Compound; Case; Method; Remark; Result
free pair of neutral gallium and rubidium atoms; ΔE = E_pair − ΣE_atom, lowest electronic state identified; scalar-relativistic r2SCAN; not checked against measurements; "pair interaction energy at an interatomic distance of 1.2 Å 60.64 eV; pair interaction energy at an interatomic distance of 1.3 Å 41.42 eV; pair interaction energy at an interatomic distance of 1.4 Å 28.52 eV; pair interaction energy at an interatomic distance of 1.5 Å 19.81 eV; pair interaction energy at an interatomic distance of 1.6 Å 13.88 eV; pair interaction energy at an interatomic distance of 1.8 Å 6.923 eV"
free pair of neutral neon and iron atoms; ΔE = E_pair − ΣE_atom, lowest electronic state identified; scalar-relativistic MP2; not checked against measurements; "pair interaction energy at an interatomic distance of 1.6 Å 3.292 eV; pair interaction energy at an interatomic distance of 1.8 Å 1.707 eV; pair interaction energy at an interatomic distance of 2 Å 0.999 eV; pair interaction energy at an interatomic distance of 2.2 Å 0.608 eV; pair interaction energy at an interatomic distance of 2.4 Å 0.369 eV; pair interaction energy at an interatomic distance of 2.6 Å 0.221 eV"
an isolated pair of neutral Sc and Kr atoms; lowest electronic state found, relative to the separate atoms; scalar-relativistic PBE0; not checked against measurements; "pair interaction energy at an interatomic distance of 0.6 Å 763.6 eV; pair interaction energy at an interatomic distance of 0.7 Å 476.8 eV; pair interaction energy at an interatomic distance of 0.8 Å 310.0 eV; pair interaction energy at an interatomic distance of 0.9 Å 203.4 eV; pair interaction energy at an interatomic distance of 1 Å 134.4 eV; pair interaction energy at an interatomic distance of 1.1 Å 91.65 eV"
free pair of neutral antimony and rhenium atoms; ΔE = E_pair − ΣE_atom, lowest electronic state identified; scalar-relativistic Hartree-Fock; not checked against measurements; "pair interaction energy at an interatomic distance of 0.9 Å 475.7 eV; pair interaction energy at an interatomic distance of 1 Å 304.9 eV"
an isolated pair of neutral Xe and Pb atoms; lowest electronic state found, relative to the separate atoms; scalar-relativistic CCSD(T); "not checked against measurements; lacks spin-orbit coupling, which matters here"; "pair interaction energy at an interatomic distance of 2 Å 10.45 eV; pair interaction energy at an interatomic distance of 2.2 Å 5.240 eV; pair interaction energy at an interatomic distance of 2.4 Å 2.538 eV; pair interaction energy at an interatomic distance of 2.6 Å 1.147 eV; pair interaction energy at an interatomic distance of 2.8 Å 0.450 eV; pair interaction energy at an interatomic distance of 3 Å 0.117 eV"
free pair of neutral cadmium and tellurium atoms; ΔE = E_pair − ΣE_atom, lowest electronic state identified; scalar-relativistic LDA; not checked against measurements; "pair interaction energy at an interatomic distance of 0.8 Å 697.8 eV; pair interaction energy at an interatomic distance of 0.9 Å 444.7 eV; pair interaction energy at an interatomic distance of 1 Å 281.7 eV; pair interaction energy at an interatomic distance of 1.1 Å 178.0 eV; pair interaction energy at an interatomic distance of 1.2 Å 112.9 eV; pair interaction energy at an interatomic distance of 1.3 Å 72.04 eV"
free pair of neutral sulfur and bromine atoms; ΔE = E_pair − ΣE_atom, lowest electronic state identified; scalar-relativistic CCSD(T); not checked against measurements; "pair interaction energy at an interatomic distance of 0.4 Å 2049.7 eV; pair interaction energy at an interatomic distance of 0.45 Å 1519.8 eV; pair interaction energy at an interatomic distance of 0.5 Å 1128.2 eV; pair interaction energy at an interatomic distance of 0.6 Å 625.4 eV; pair interaction energy at an interatomic distance of 0.7 Å 374.4 eV; pair interaction energy at an interatomic distance of 0.8 Å 240.4 eV"
free pair of neutral xenon and gold atoms; ΔE = E_pair − ΣE_atom, lowest electronic state identified; scalar-relativistic CCSD(T); not checked against measurements; "pair interaction energy at an interatomic distance of 1.2 Å 148.8 eV; pair interaction energy at an interatomic distance of 1.3 Å 96.65 eV; pair interaction energy at an interatomic distance of 1.4 Å 63.33 eV; pair interaction energy at an interatomic distance of 1.5 Å 41.70 eV; pair interaction energy at an interatomic distance of 1.6 Å 27.49 eV; pair interaction energy at an interatomic distance of 1.8 Å 11.80 eV"
an isolated pair of neutral Al and Sr atoms; lowest electronic state found, relative to the separate atoms; scalar-relativistic MP2; not checked against measurements; "pair interaction energy at an interatomic distance of 1.2 Å 53.28 eV; pair interaction energy at an interatomic distance of 1.3 Å 37.28 eV; pair interaction energy at an interatomic distance of 1.4 Å 26.20 eV; pair interaction energy at an interatomic distance of 1.5 Å 18.72 eV; pair interaction energy at an interatomic distance of 1.6 Å 13.66 eV; pair interaction energy at an interatomic distance of 1.8 Å 7.748 eV"
free pair of neutral argon and tantalum atoms; ΔE = E_pair − ΣE_atom, lowest electronic state identified; scalar-relativistic MP2; "not checked against measurements; lacks spin-orbit coupling, which matters here"; "pair interaction energy at an interatomic distance of 1 Å 139.3 eV; pair interaction energy at an interatomic distance of 1.1 Å 92.05 eV; pair interaction energy at an interatomic distance of 1.2 Å 61.23 eV; pair interaction energy at an interatomic distance of 1.3 Å 41.38 eV; pair interaction energy at an interatomic distance of 1.4 Å 28.03 eV; pair interaction energy at an interatomic distance of 1.5 Å 19.03 eV"
free pair of neutral helium and germanium atoms; ΔE = E_pair − ΣE_atom, lowest electronic state identified; scalar-relativistic MP2; not checked against measurements; "pair interaction energy at an interatomic distance of 2.2 Å 0.121 eV; pair interaction energy at an interatomic distance of 2.4 Å 0.045 eV"
an isolated pair of neutral Li and Cr atoms; lowest electronic state found, relative to the separate atoms; scalar-relativistic MP2; not checked against measurements; "pair interaction energy at an interatomic distance of 0.07 Å 9107.5 eV; pair interaction energy at an interatomic distance of 0.1 Å 5381.3 eV; pair interaction energy at an interatomic distance of 0.125 Å 3791.2 eV; pair interaction energy at an interatomic distance of 0.15 Å 2809.2 eV; pair interaction energy at an interatomic distance of 0.2 Å 1679.4 eV; pair interaction energy at an interatomic distance of 0.25 Å 1064.1 eV"
free pair of neutral boron and copper atoms; ΔE = E_pair − ΣE_atom, lowest electronic state identified; scalar-relativistic LDA; not checked against measurements; "pair interaction energy at an interatomic distance of 1.4 Å -0.889 eV; pair interaction energy at an interatomic distance of 1.5 Å -2.239 eV; pair interaction energy at an interatomic distance of 1.6 Å -3.030 eV"
free pair of neutral oxygen and fluorine atoms; ΔE = E_pair − ΣE_atom, lowest electronic state identified; scalar-relativistic r2SCAN; "not checked against measurements; the basis may hold a barely bound electron too tightly"; pair interaction energy at an interatomic distance of 0.7 Å 47.88 eV
free pair of neutral ruthenium and tungsten atoms; ΔE = E_pair − ΣE_atom, lowest electronic state identified; scalar-relativistic LDA; not checked against measurements; "pair interaction energy at an interatomic distance of 0.35 Å 10784.9 eV; pair interaction energy at an interatomic distance of 0.4 Å 7374.1 eV; pair interaction energy at an interatomic distance of 0.45 Å 5125.8 eV; pair interaction energy at an interatomic distance of 0.5 Å 3603.7 eV; pair interaction energy at an interatomic distance of 0.6 Å 1916.5 eV; pair interaction energy at an interatomic distance of 0.7 Å 1088.6 eV"
an isolated pair of neutral Mn and Lu atoms; lowest electronic state found, relative to the separate atoms; scalar-relativistic CCSD(T); not checked against measurements; "pair interaction energy at an interatomic distance of 0.3 Å 9793.9 eV; pair interaction energy at an interatomic distance of 0.35 Å 6504.4 eV; pair interaction energy at an interatomic distance of 0.4 Å 4399.4 eV; pair interaction energy at an interatomic distance of 0.8 Å 357.5 eV; pair interaction energy at an interatomic distance of 0.9 Å 203.8 eV; pair interaction energy at an interatomic distance of 1 Å 119.8 eV"
single gas-phase pair of neutral O atoms; ΔE = E_pair − ΣE_atom, lowest electronic state identified; scalar-relativistic ωB97M-V; not checked against measurements; "pair interaction energy at an interatomic distance of 0.07 Å 8411.6 eV; pair interaction energy at an interatomic distance of 0.1 Å 5022.6 eV; pair interaction energy at an interatomic distance of 0.125 Å 3524.6 eV; pair interaction energy at an interatomic distance of 0.15 Å 2582.7 eV; pair interaction energy at an interatomic distance of 0.2 Å 1525.3 eV; pair interaction energy at an interatomic distance of 0.25 Å 995.0 eV"
free pair of neutral iridium and gold atoms; ΔE = E_pair − ΣE_atom, lowest electronic state identified; scalar-relativistic r2SCAN; not checked against measurements; "pair interaction energy at an interatomic distance of 1 Å 332.1 eV; pair interaction energy at an interatomic distance of 1.1 Å 206.3 eV"
an isolated pair of neutral Cl and Sc atoms; lowest electronic state found, relative to the separate atoms; scalar-relativistic MP2; not checked against measurements; "pair interaction energy at an interatomic distance of 0.45 Å 1074.1 eV; pair interaction energy at an interatomic distance of 0.5 Å 808.9 eV; pair interaction energy at an interatomic distance of 0.6 Å 488.9 eV; pair interaction energy at an interatomic distance of 0.7 Å 315.4 eV; pair interaction energy at an interatomic distance of 0.8 Å 198.6 eV; pair interaction energy at an interatomic distance of 0.9 Å 123.1 eV"
free pair of neutral lithium and titanium atoms; ΔE = E_pair − ΣE_atom, lowest electronic state identified; scalar-relativistic LDA; not checked against measurements; "pair interaction energy at an interatomic distance of 0.7 Å 70.22 eV; pair interaction energy at an interatomic distance of 0.8 Å 44.41 eV; pair interaction energy at an interatomic distance of 0.9 Å 27.68 eV; pair interaction energy at an interatomic distance of 1 Å 17.07 eV; pair interaction energy at an interatomic distance of 1.1 Å 10.54 eV; pair interaction energy at an interatomic distance of 1.2 Å 6.598 eV"
free pair of neutral bromine and yttrium atoms; ΔE = E_pair − ΣE_atom, lowest electronic state identified; scalar-relativistic r2SCAN; not checked against measurements; "pair interaction energy at an interatomic distance of 0.7 Å 668.4 eV; pair interaction energy at an interatomic distance of 0.8 Å 415.5 eV; pair interaction energy at an interatomic distance of 0.9 Å 271.2 eV; pair interaction energy at an interatomic distance of 1 Å 181.1 eV; pair interaction energy at an interatomic distance of 1.1 Å 121.8 eV; pair interaction energy at an interatomic distance of 1.2 Å 82.44 eV"
free pair of neutral niobium and lutetium atoms; ΔE = E_pair − ΣE_atom, lowest electronic state identified; scalar-relativistic MP2; "not checked against measurements; far from CCSD(T), as second order isn't enough"; "pair interaction energy at an interatomic distance of 1.5 Å 16.38 eV; pair interaction energy at an interatomic distance of 1.6 Å 8.732 eV"
free pair of neutral fluorine and copper atoms; ΔE = E_pair − ΣE_atom, lowest electronic state identified; scalar-relativistic Hartree-Fock; not checked against measurements; "pair interaction energy at an interatomic distance of 0.15 Å 8901.6 eV; pair interaction energy at an interatomic distance of 0.2 Å 5043.0 eV; pair interaction energy at an interatomic distance of 0.25 Å 3156.0 eV; pair interaction energy at an interatomic distance of 0.3 Å 2128.5 eV; pair interaction energy at an interatomic distance of 0.35 Å 1450.4 eV; pair interaction energy at an interatomic distance of 0.4 Å 988.4 eV"
free pair of neutral vanadium and arsenic atoms; ΔE = E_pair − ΣE_atom, lowest electronic state identified; scalar-relativistic ωB97M-V; not checked against measurements; "pair interaction energy at an interatomic distance of 1.2 Å 42.52 eV; pair interaction energy at an interatomic distance of 1.3 Å 26.71 eV; pair interaction energy at an interatomic distance of 1.4 Å 16.67 eV; pair interaction energy at an interatomic distance of 1.5 Å 10.11 eV; pair interaction energy at an interatomic distance of 1.6 Å 5.459 eV; pair interaction energy at an interatomic distance of 1.8 Å 0.420 eV"